Simulation summary

Crystal; Space group; System; Method; Remark; Result
hydrogen interstitial close to the amorphous HfO₂/amorphous SiO₂ interface; -; within amorphous HfO₂, 4.0 Å off interface 2, attached to 1 O in charge state q = +1, to 3 Hf in charge state q = -1; HSE06; "one site in one model; its depth differs with its charge; this method missed its lab check; includes rebonding"; offset ΔQ of the potential energy minima in the configuration coordinate diagram, +1/-1 9.6 amu^½ Å
CH₂N* → CH₂* + N* on Al/Ni-terminated NiAl(110); -; -; RPBE//rev-vdW-DF2; -; activation barrier relative to the adsorbed reactant 1.92 eV
amorphous InGaZnO4 of low density (4.75 g/cm³); -; "O atom (bonded to 1 In, 1 Ga and 2 Zn; to 1 In, 1 Ga and 1 Zn without the defect; 3.66 Å from the defect) at interstitial H (charge -1; as a hydroxyl; nearest metals Zn at 2.5 Å, Zn at 2.5 Å, Zn at 3.2 Å, Ga at 3.6 Å and In at 3.6 Å)"; r²SCAN; "such values missed their lab check; a learned potential made the glass; metals trap two of the electrons, and in HSE06 such forms are almost never as stable as charge +1; the sign means little, as η is near 1"; "nuclear quadrupole coupling constant C_Q of ¹⁷O -3.94 MHz; asymmetry ηQ of the quadrupole coupling tensor 0.94"
Pt(111) with 0.9×10¹⁴ F/cm² on its terrace; -; etch step *PtF2 + *F → PtF3(g) (the Pt is an adatom, and takes F from the terrace), 1.07 nm² surface cell; transition-state theory on rev-vdW-DF2//r2SCAN+rVV10; "not checked against measurements; its electronic state is in doubt; the products lie above the transition state"; "base-10 logarithm of the rate constant over the barrier, in s⁻¹, at 25 °C 2.5; base-10 logarithm of the rate constant over the barrier, in s⁻¹, at 250 °C 6.9; base-10 logarithm of the rate constant over the barrier, in s⁻¹, at 600 °C 9.2"
interfacial Cu in the Mo(110)/Ti-TiN(111) coincidence interface (Ti-terminated TiN); -; one solute per 0.98 nm² of interface, lattice-matched at 14:13 surface cells with a 0.8° twist, mismatch strain of 0.2% and -2.7% taken up by TiN; RPBE; "the same calculation in r2SCAN missed its lab check; an idealized interface, with no sites tried inside the TiN"; change in Griffith work of interfacial separation per solute atom (Rice-Wang, negative if embrittling), solute on the TiN fracture surface -0.67 eV
uncovered (110) face of molybdenum; -; "N atom (in C8H24N4Ta; bonded to 2 C and Ta) of the adsorbed product of the step Ta(NMe2)5 → Ta(NMe2)4* + NMe2*, at a coverage of 0.89/nm²"; r2SCAN+rVV10; the product may have lower forms; "minimum bond distance r_min(N–C) 1.44 angstrom; longest N–C bond length 1.45 angstrom; d(N–Ta) 2.05 angstrom; perpendicular height above the outermost heavy atom of the adsorbate-free substrate 4.6 angstrom"
bare Ru(0001); -; "reaction TiCl4 → TiCl3* + Cl* at a full inhibitor layer of acetic acid (bound by AcOH → C2H3O2* + ½ H2; 7.6 per nm²), 1.57 nm² cell"; optB88-vdW//r2SCAN+rVV10; "not checked against measurements; the adsorbed precursor is ionized, so this holds only at about one per cell; the inhibitors move aside, over an unknown barrier"; activation barrier from the adsorbed state 2.32 eV
clean (111) facet of Cu; -; "reaction SiH2I2 → SiHI2* + H* at a full inhibitor layer of butanethiol (bound by BuSH → C4H9S* + ½ H2; 6.1 per nm²), 1.48 nm² supercell"; optB88-vdW//r2SCAN+rVV10; "not checked against measurements; a higher saddle may lie on the way; an unconfirmed saddle; other bonds change too; the inhibitors move aside, over an unknown barrier"; "transition-state energy relative to the separated reactants 2.33 eV; activation barrier from the adsorbed state 2.76 eV; shift of the transition-state energy by the inhibitor, inhibited less uninhibited surface, each at its best site 2.97 eV"
Zr₃NiO; Cmcm; r2SCAN-relaxed structure, a < c < b; r²SCAN; -; "G/A (ballistic) across (001) 0.405 ×10¹⁵ S/m²; G/A (ballistic) across (100) 0.545 ×10¹⁵ S/m²; G/A (ballistic) across (010) 0.411 ×10¹⁵ S/m²; G/A (ballistic) across (110) 0.532 ×10¹⁵ S/m²; G/A (ballistic) across (101) 0.553 ×10¹⁵ S/m²; G/A (ballistic) across (011) 0.445 ×10¹⁵ S/m²"
the gas-phase reaction GaBr → Ga + Br; -; -; ωB97M(2)//PBE0-D3(BJ); not checked against measurements; bond dissociation enthalpy at 298 K 403.4 kJ mol⁻¹
overall reaction MoO₂Cl₂ (g) + 2Si₂Cl₆ (g) + 5H₂ (g) → MoSi₂ (s) + 2SiCl₃OH (g) + 8HCl (g); -; -; ωB97M(2) with measured sublimation enthalpies and rev-vdW-DF2's formation energy of the solid; the same calculation in ωB97M-V missed its lab check; enthalpy change of the reaction at 298 K 0.44 eV
amorphous SiO2 with 4.1 F per nm²; -; reaction F* + MoCl5 → Cl* + MoFCl4, 1.45 nm² cell; optB88-vdW//r2SCAN+rVV10; "r2SCAN+rVV10 missed its lab check on barriers; one patch of a glass that a learned potential made; the slab has a lower form"; "activation barrier from the adsorbed state 1.21 eV; transition-state energy relative to the separated reactants 0.38 eV"
diamond cubic Si; -; carbon interstitial (Cᵢ), charge -1, spin 1/2, about Cs symmetry, nucleus: Si with 4 Si at 2.37 to 2.44 Å, 3.36 Å from the atom with the most spin; HSE06; the isotropic part lacks core polarization; "isotropic part of the ²⁹Si hyperfine tensor -61.4 MHz; anisotropic part b of the silicon-29 hyperfine interaction (where A∥ = a + 2b) 2.50 MHz"
monoclinic HfO₂; -; nitrogen interstitial (Nᵢ), charge 0, at a 3-fold site of O, C1 symmetry, local vibrational mode: the only one, mainly a stretch of O-N; r²SCAN; its lab check passed, but had no case like this; "harmonic vibrational frequency 996 1/cm; harmonic wavenumber after ¹⁴N → ¹⁵N isotopic substitution at the defect N atom 980 1/cm; harmonic vibrational frequency with ¹⁸O substituted for ¹⁶O at an O site 1.40 Å from the defect N atom 968 1/cm"
gas-phase dissociative ionization e⁻ + GeMe3(OH) → GeMe2(OH) + CH3⁺ + 2 e⁻; -; -; PBE0-D3(BJ)//ωB97X-D3(BJ); not checked against measurements; thermochemical threshold at 0 K 13.30 eV
Si-Si bond oxidation in an aqueous medium with HO₂⁻ as the oxidant (silicon represented by a SiH₂F-SiH₃ cluster); -; 1 M etchant, +3 explicit H2O, multi-step oxidation; ωB97M-V/SMD//B3LYP-D4; this method missed its lab check; "gas-phase electronic term ΔE‡_gas of the Gibbs energy of activation at 25 °C 26.2 kJ mol⁻¹; continuum solvation term of the activation Gibbs energy ΔG‡ at 25 °C 12.3 kJ mol⁻¹; contribution of the zero-point energy change to the free energy of activation at 25 °C -5.2 kJ mol⁻¹; thermal enthalpy term in the activation free energy at 25 °C -0.5 kJ mol⁻¹; −TΔS contribution to ΔG‡ at 25 °C 1.1 kJ mol⁻¹"